When KIF (space group I4/mmm, tetragonal) is calculated with r²SCAN, the computed bandgap is 1.4 eV.